Calculated properties

Calculations on hexagonal Ba3Co(CN)3 (P63/m) with AMSET without the carriers' screening of phonons (r2SCAN's bands fitted to HSE06's, with spin-orbit coupling) yield a μp at 600 K from AMSET of 2 cm²/(V s), a peak thermoelectric power factor (PF) for holes calculated with AMSET at 600 K of 4.8 μW/(cm K²), an AMSET thermopower at 600 K for 10¹⁹ cm⁻³ hole doping of 532 μV/K, a peak p-type ZT at 600 K with an assumed lattice thermal conductivity of 0.25, a hole mobility μh at 600 K along the second-highest-mobility axis (AMSET) of 1 cm²/(V s) and a hole POP scattering rate at 600 K (undoped crystal) of 512.4 per ps.

Calculations on orthorhombic ordered Bi2Se1.5S1.5 (Pmc21) with AMSET without the carriers' screening of phonons (r2SCAN's bands fitted to HSE06's, with spin-orbit coupling) yield a μp at 600 K from AMSET of 3 cm²/(V s), a peak thermoelectric power factor (PF) for holes calculated with AMSET at 600 K of 2.2 μW/(cm K²), an AMSET thermopower at 600 K for 10¹⁹ cm⁻³ hole doping of 403 μV/K, a peak p-type ZT at 600 K with an assumed lattice thermal conductivity of 0.13, a hole mobility μh at 600 K along the second-highest-mobility axis (AMSET) of 4 cm²/(V s) and a hole POP scattering rate at 600 K (undoped crystal) of 340.0 per ps.

With AMSET without the carriers' screening of phonons (r2SCAN's bands fitted to HSE06's, with spin-orbit coupling), we obtain for rhombohedral ordered Bi2Te1.5Se1.5 (R3m) a μp at 600 K from AMSET of 15 cm²/(V s), a peak thermoelectric power factor (PF) for holes calculated with AMSET at 600 K of 6.4 μW/(cm K²), an AMSET thermopower at 600 K for 10¹⁹ cm⁻³ hole doping of 56 μV/K, a peak p-type ZT at 600 K with an assumed lattice thermal conductivity of 0.30, a hole mobility μh at 600 K along the second-highest-mobility axis (AMSET) of 19 cm²/(V s) and a hole POP scattering rate at 600 K (undoped crystal) of 152.8 per ps.

Calculations on Cu2ZnSnS4 (I-4) with AMSET without the carriers' screening of phonons (r2SCAN's bands fitted to HSE06's, with spin-orbit coupling) yield a μp at 600 K from AMSET of 24 cm²/(V s), a peak thermoelectric power factor (PF) for holes calculated with AMSET at 600 K of 35.3 μW/(cm K²), an AMSET thermopower at 600 K for 10¹⁹ cm⁻³ hole doping of 491 μV/K, a peak p-type ZT at 600 K with an assumed lattice thermal conductivity of 1.10, a hole mobility μh at 600 K along the second-highest-mobility axis (AMSET) of 23 cm²/(V s) and a hole POP scattering rate at 600 K (undoped crystal) of 80.4 per ps.

With AMSET without the carriers' screening of phonons (r2SCAN's bands fitted to HSE06's, with spin-orbit coupling), we obtain for trigonal ordered CuIn0.5Ga0.5O2 (P-3m1) a μp at 600 K from AMSET of 2 cm²/(V s), a peak thermoelectric power factor (PF) for holes calculated with AMSET at 600 K of 14.0 μW/(cm K²), an AMSET thermopower at 600 K for 10¹⁹ cm⁻³ hole doping of 620 μV/K, a peak p-type ZT at 600 K with an assumed lattice thermal conductivity of 0.66, a hole mobility μh at 600 K along the second-highest-mobility axis (AMSET) of 3 cm²/(V s) and a hole POP scattering rate at 600 K (undoped crystal) of 304.4 per ps.

Calculations on KAlSb4 (Pnma) with AMSET without the carriers' screening of phonons (r2SCAN's bands fitted to HSE06's, with spin-orbit coupling) yield a μp at 600 K from AMSET of 99 cm²/(V s), a peak thermoelectric power factor (PF) for holes calculated with AMSET at 600 K of 11.7 μW/(cm K²), an AMSET thermopower at 600 K for 10¹⁹ cm⁻³ hole doping of 284 μV/K, a peak p-type ZT at 600 K with an assumed lattice thermal conductivity of 0.56, a hole mobility μh at 600 K along the second-highest-mobility axis (AMSET) of 76 cm²/(V s) and a hole POP scattering rate at 600 K (undoped crystal) of 40.4 per ps.

With AMSET without the carriers' screening of phonons (r2SCAN's bands fitted to HSE06's, with spin-orbit coupling), we obtain for AgZn2GaS4 (I-42m) a μp at 600 K from AMSET of 6 cm²/(V s), a peak thermoelectric power factor (PF) for holes calculated with AMSET at 600 K of 11.7 μW/(cm K²), an AMSET thermopower at 600 K for 10¹⁹ cm⁻³ hole doping of 507 μV/K, a peak p-type ZT at 600 K with an assumed lattice thermal conductivity of 0.52, a hole mobility μh at 600 K along the second-highest-mobility axis (AMSET) of 6 cm²/(V s) and a hole POP scattering rate at 600 K (undoped crystal) of 217.7 per ps.

With AMSET without the carriers' screening of phonons (r2SCAN's bands fitted to HSE06's, with spin-orbit coupling), we obtain for orthorhombic LiSi2N3 (Cmc21) a μp at 600 K from AMSET of 5 cm²/(V s), a peak thermoelectric power factor (PF) for holes calculated with AMSET at 600 K of 7.9 μW/(cm K²), an AMSET thermopower at 600 K for 10¹⁹ cm⁻³ hole doping of 516 μV/K, a peak p-type ZT at 600 K with an assumed lattice thermal conductivity of 0.41, a hole mobility μh at 600 K along the second-highest-mobility axis (AMSET) of 4 cm²/(V s) and a hole POP scattering rate at 600 K (undoped crystal) of 144.3 per ps.

With AMSET without the carriers' screening of phonons (r2SCAN's bands fitted to HSE06's, with spin-orbit coupling), we obtain for orthorhombic CuPdSbS3 (P212121) a μp at 600 K from AMSET of 16 cm²/(V s), a peak thermoelectric power factor (PF) for holes calculated with AMSET at 600 K of 19.2 μW/(cm K²), an AMSET thermopower at 600 K for 10¹⁹ cm⁻³ hole doping of 457 μV/K, a peak p-type ZT at 600 K with an assumed lattice thermal conductivity of 0.76, a hole mobility μh at 600 K along the second-highest-mobility axis (AMSET) of 14 cm²/(V s) and a hole POP scattering rate at 600 K (undoped crystal) of 100.4 per ps.

With AMSET without the carriers' screening of phonons (r2SCAN's bands fitted to HSE06's, without spin-orbit coupling), we obtain for chalcopyrite silver gallium selenide (temperature: 600, bands: hse06, carriers: holes, doping: 19) a μp at 600 K from AMSET of 13 cm²/(V s), a hole mobility μh at 600 K along the second-highest-mobility axis (AMSET) of 12 cm²/(V s), a relative contribution of polar optical phonons to hole scattering in the pure crystal at 600 K of 91 %, a hole POP scattering rate at 600 K (undoped crystal) of 144.7 per ps, an AMSET carrier mobility at a p-type doping level of 10¹⁹ cm⁻³ and T = 600 K of 11 cm²/(V s) and an AMSET electrical conductivity at 600 K for a hole concentration of 10¹⁹ cm⁻³ of 17 S/cm.

With AMSET without the carriers' screening of phonons (r2SCAN's bands fitted to HSE06's, with spin-orbit coupling), we obtain for tetragonal Ag2GaBSe4 (I-4) (temperature: 600, bands: hse06, carriers: holes, doping: 19) a μp at 600 K from AMSET of 8 cm²/(V s), a hole mobility μh at 600 K along the second-highest-mobility axis (AMSET) of 9 cm²/(V s), a relative contribution of polar optical phonons to hole scattering in the pure crystal at 600 K of 80 %, a hole POP scattering rate at 600 K (undoped crystal) of 165.3 per ps, an AMSET carrier mobility at a p-type doping level of 10¹⁹ cm⁻³ and T = 600 K of 7 cm²/(V s) and an AMSET electrical conductivity at 600 K for a hole concentration of 10¹⁹ cm⁻³ of 12 S/cm.

With AMSET without the carriers' screening of phonons (r2SCAN's bands fitted to HSE06's, with spin-orbit coupling), we obtain for monoclinic AgZnGaS3 (Cm) a μp at 600 K from AMSET of 7 cm²/(V s), a peak thermoelectric power factor (PF) for holes calculated with AMSET at 600 K of 7.0 μW/(cm K²), an AMSET thermopower at 600 K for 10¹⁹ cm⁻³ hole doping of 464 μV/K, a peak p-type ZT at 600 K with an assumed lattice thermal conductivity of 0.35, a hole mobility μh at 600 K along the second-highest-mobility axis (AMSET) of 3 cm²/(V s) and a hole POP scattering rate at 600 K (undoped crystal) of 231.0 per ps.

With AMSET without the carriers' screening of phonons (r2SCAN's bands fitted to HSE06's, with spin-orbit coupling), we obtain for chalcopyrite CuAlSe2 (I-42d) a μp at 600 K from AMSET of 19 cm²/(V s), a peak thermoelectric power factor (PF) for holes calculated with AMSET at 600 K of 19.1 μW/(cm K²), an AMSET thermopower at 600 K for 10¹⁹ cm⁻³ hole doping of 436 μV/K, a peak p-type ZT at 600 K with an assumed lattice thermal conductivity of 0.60, a hole mobility μh at 600 K along the second-highest-mobility axis (AMSET) of 18 cm²/(V s) and a hole POP scattering rate at 600 K (undoped crystal) of 92.4 per ps.

With AMSET without the carriers' screening of phonons (r2SCAN's bands fitted to HSE06's, with spin-orbit coupling), we obtain for orthorhombic magnesium tetraboride (MgB4) (Pnma) a μp at 600 K from AMSET of 61 cm²/(V s), a peak thermoelectric power factor (PF) for holes calculated with AMSET at 600 K of 7.4 μW/(cm K²), an AMSET thermopower at 600 K for 10¹⁹ cm⁻³ hole doping of 253 μV/K, a peak p-type ZT at 600 K with an assumed lattice thermal conductivity of 0.33, a hole mobility μh at 600 K along the second-highest-mobility axis (AMSET) of 34 cm²/(V s) and a hole POP scattering rate at 600 K (undoped crystal) of 97.0 per ps.

Calculations on triclinic Nb2Se9 (P-1) with AMSET without the carriers' screening of phonons (r2SCAN's bands fitted to HSE06's, with spin-orbit coupling) yield a μp at 600 K from AMSET of 1 cm²/(V s), a peak thermoelectric power factor (PF) for holes calculated with AMSET at 600 K of 1.5 μW/(cm K²), an AMSET thermopower at 600 K for 10¹⁹ cm⁻³ hole doping of 527 μV/K, a peak p-type ZT at 600 K with an assumed lattice thermal conductivity of 0.09, a hole mobility μh at 600 K along the second-highest-mobility axis (AMSET) of 1 cm²/(V s) and a hole POP scattering rate at 600 K (undoped crystal) of 454.6 per ps.

With AMSET without the carriers' screening of phonons (r2SCAN's bands fitted to HSE06's, with spin-orbit coupling), we obtain for orthorhombic ordered Cd0.25Zn0.75S (Pmn21) a μp at 600 K from AMSET of 6 cm²/(V s), a peak thermoelectric power factor (PF) for holes calculated with AMSET at 600 K of 10.9 μW/(cm K²), an AMSET thermopower at 600 K for 10¹⁹ cm⁻³ hole doping of 465 μV/K, a peak p-type ZT at 600 K with an assumed lattice thermal conductivity of 0.42, a hole mobility μh at 600 K along the second-highest-mobility axis (AMSET) of 6 cm²/(V s) and a hole POP scattering rate at 600 K (undoped crystal) of 235.4 per ps.

With AMSET without the carriers' screening of phonons (r2SCAN's bands fitted to HSE06's, with spin-orbit coupling), we obtain for monoclinic ordered CuGaTe1.5S0.5 (C2) a μp at 600 K from AMSET of 55 cm²/(V s), a peak thermoelectric power factor (PF) for holes calculated with AMSET at 600 K of 24.3 μW/(cm K²), an AMSET thermopower at 600 K for 10¹⁹ cm⁻³ hole doping of 380 μV/K, a peak p-type ZT at 600 K with an assumed lattice thermal conductivity of 0.81, a hole mobility μh at 600 K along the second-highest-mobility axis (AMSET) of 53 cm²/(V s) and a hole POP scattering rate at 600 K (undoped crystal) of 47.4 per ps.

With AMSET without the carriers' screening of phonons (r2SCAN's bands fitted to HSE06's, with spin-orbit coupling), we obtain for tetragonal silver gallium telluride (AgGaTe2) (I-42d) a μp at 600 K from AMSET of 58 cm²/(V s), a peak thermoelectric power factor (PF) for holes calculated with AMSET at 600 K of 18.8 μW/(cm K²), an AMSET thermopower at 600 K for 10¹⁹ cm⁻³ hole doping of 341 μV/K, a peak p-type ZT at 600 K with an assumed lattice thermal conductivity of 0.63, a hole mobility μh at 600 K along the second-highest-mobility axis (AMSET) of 53 cm²/(V s) and a hole POP scattering rate at 600 K (undoped crystal) of 57.0 per ps.

With AMSET without the carriers' screening of phonons (r2SCAN's bands fitted to HSE06's, with spin-orbit coupling), we obtain for RhTe6Cl3 (R-3c) a μp at 600 K from AMSET of 14 cm²/(V s), a peak thermoelectric power factor (PF) for holes calculated with AMSET at 600 K of 5.7 μW/(cm K²), an AMSET thermopower at 600 K for 10¹⁹ cm⁻³ hole doping of 311 μV/K, a peak p-type ZT at 600 K with an assumed lattice thermal conductivity of 0.23, a hole mobility μh at 600 K along the second-highest-mobility axis (AMSET) of 15 cm²/(V s) and a hole POP scattering rate at 600 K (undoped crystal) of 203.6 per ps.

Calculations on rhombohedral BiAlO3 with AMSET without the carriers' screening of phonons (r2SCAN's bands fitted to HSE06's, with spin-orbit coupling) yield a μp at 600 K from AMSET of 1 cm²/(V s), a peak thermoelectric power factor (PF) for holes calculated with AMSET at 600 K of 4.7 μW/(cm K²), an AMSET thermopower at 600 K for 10¹⁹ cm⁻³ hole doping of 564 μV/K, a peak p-type ZT at 600 K with an assumed lattice thermal conductivity of 0.25, a hole mobility μh at 600 K along the second-highest-mobility axis (AMSET) of 1 cm²/(V s) and a hole POP scattering rate at 600 K (undoped crystal) of 525.4 per ps.

With AMSET without the carriers' screening of phonons (r2SCAN's bands fitted to HSE06's, with spin-orbit coupling), we obtain for tetragonal ordered CuGa0.5Al0.5Te2 (I-4) a μp at 600 K from AMSET of 91 cm²/(V s), a peak thermoelectric power factor (PF) for holes calculated with AMSET at 600 K of 27.6 μW/(cm K²), an AMSET thermopower at 600 K for 10¹⁹ cm⁻³ hole doping of 356 μV/K, a peak p-type ZT at 600 K with an assumed lattice thermal conductivity of 0.88, a hole mobility μh at 600 K along the second-highest-mobility axis (AMSET) of 87 cm²/(V s) and a hole POP scattering rate at 600 K (undoped crystal) of 36.6 per ps.

Calculations on trigonal ordered AgIn0.5Al0.5O2 (P-3m1) with AMSET without the carriers' screening of phonons (r2SCAN's bands fitted to HSE06's, with spin-orbit coupling) yield a μp at 600 K from AMSET of 3 cm²/(V s), a peak thermoelectric power factor (PF) for holes calculated with AMSET at 600 K of 16.9 μW/(cm K²), an AMSET thermopower at 600 K for 10¹⁹ cm⁻³ hole doping of 609 μV/K, a peak p-type ZT at 600 K with an assumed lattice thermal conductivity of 0.76, a hole mobility μh at 600 K along the second-highest-mobility axis (AMSET) of 4 cm²/(V s) and a hole POP scattering rate at 600 K (undoped crystal) of 206.3 per ps.

Calculations on AgMg2GaS4 (Pmn21) (temperature: 600, bands: hse06, carriers: holes, doping: 19) with AMSET without the carriers' screening of phonons (r2SCAN's bands fitted to HSE06's, with spin-orbit coupling) yield a μp at 600 K from AMSET of 1 cm²/(V s), a hole mobility μh at 600 K along the second-highest-mobility axis (AMSET) of 1 cm²/(V s), a relative contribution of polar optical phonons to hole scattering in the pure crystal at 600 K of 88 %, a hole POP scattering rate at 600 K (undoped crystal) of 424.4 per ps, an AMSET carrier mobility at a p-type doping level of 10¹⁹ cm⁻³ and T = 600 K of 1 cm²/(V s) and an AMSET electrical conductivity at 600 K for a hole concentration of 10¹⁹ cm⁻³ of 1 S/cm.

With AMSET without the carriers' screening of phonons (r2SCAN's bands fitted to HSE06's, with spin-orbit coupling), we obtain for BaZnS2 (Pnma) a μp at 600 K from AMSET of 4 cm²/(V s), a peak thermoelectric power factor (PF) for holes calculated with AMSET at 600 K of 3.2 μW/(cm K²), an AMSET thermopower at 600 K for 10¹⁹ cm⁻³ hole doping of 406 μV/K, a peak p-type ZT at 600 K with an assumed lattice thermal conductivity of 0.17, a hole mobility μh at 600 K along the second-highest-mobility axis (AMSET) of 1 cm²/(V s) and a hole POP scattering rate at 600 K (undoped crystal) of 568.0 per ps.

Calculations on triclinic ordered CuIn0.5Al0.5Se1.5S0.5 (P1) with AMSET without the carriers' screening of phonons (r2SCAN's bands fitted to HSE06's, with spin-orbit coupling) yield a μp at 600 K from AMSET of 16 cm²/(V s), a peak thermoelectric power factor (PF) for holes calculated with AMSET at 600 K of 21.4 μW/(cm K²), an AMSET thermopower at 600 K for 10¹⁹ cm⁻³ hole doping of 472 μV/K, a peak p-type ZT at 600 K with an assumed lattice thermal conductivity of 0.77, a hole mobility μh at 600 K along the second-highest-mobility axis (AMSET) of 15 cm²/(V s) and a hole POP scattering rate at 600 K (undoped crystal) of 105.6 per ps.

Calculations on Zn3TeSe2 (Cc) with AMSET without the carriers' screening of phonons (r2SCAN's bands fitted to HSE06's, with spin-orbit coupling) yield a μp at 600 K from AMSET of 20 cm²/(V s), a peak thermoelectric power factor (PF) for holes calculated with AMSET at 600 K of 10.5 μW/(cm K²), an AMSET thermopower at 600 K for 10¹⁹ cm⁻³ hole doping of 384 μV/K, a peak p-type ZT at 600 K with an assumed lattice thermal conductivity of 0.44, a hole mobility μh at 600 K along the second-highest-mobility axis (AMSET) of 16 cm²/(V s) and a hole POP scattering rate at 600 K (undoped crystal) of 126.5 per ps.

With AMSET without the carriers' screening of phonons (r2SCAN's bands fitted to HSE06's, with spin-orbit coupling), we obtain for orthorhombic BaAg4Se3 (Cmcm) a μp at 600 K from AMSET of 17 cm²/(V s), a peak thermoelectric power factor (PF) for holes calculated with AMSET at 600 K of 3.7 μW/(cm K²), an AMSET thermopower at 600 K for 10¹⁹ cm⁻³ hole doping of 302 μV/K, a peak p-type ZT at 600 K with an assumed lattice thermal conductivity of 0.20, a hole mobility μh at 600 K along the second-highest-mobility axis (AMSET) of 6 cm²/(V s) and a hole POP scattering rate at 600 K (undoped crystal) of 260.6 per ps.

Calculations on orthorhombic ScInS3 (Fddd) (temperature: 600, bands: hse06, carriers: holes, doping: 19) with AMSET without the carriers' screening of phonons (r2SCAN's bands fitted to HSE06's, with spin-orbit coupling) yield a μp at 600 K from AMSET of 3 cm²/(V s), a hole mobility μh at 600 K along the second-highest-mobility axis (AMSET) of 3 cm²/(V s), a relative contribution of polar optical phonons to hole scattering in the pure crystal at 600 K of 98 %, a hole POP scattering rate at 600 K (undoped crystal) of 335.3 per ps, an AMSET carrier mobility at a p-type doping level of 10¹⁹ cm⁻³ and T = 600 K of 3 cm²/(V s) and an AMSET electrical conductivity at 600 K for a hole concentration of 10¹⁹ cm⁻³ of 5 S/cm.

With AMSET without the carriers' screening of phonons (r2SCAN's bands fitted to HSE06's, with spin-orbit coupling), we obtain for monoclinic AsS2 (P21) a μp at 600 K from AMSET of 9 cm²/(V s), a peak thermoelectric power factor (PF) for holes calculated with AMSET at 600 K of 4.8 μW/(cm K²), an AMSET thermopower at 600 K for 10¹⁹ cm⁻³ hole doping of 410 μV/K, a peak p-type ZT at 600 K with an assumed lattice thermal conductivity of 0.26, a hole mobility μh at 600 K along the second-highest-mobility axis (AMSET) of 6 cm²/(V s) and a hole POP scattering rate at 600 K (undoped crystal) of 164.6 per ps.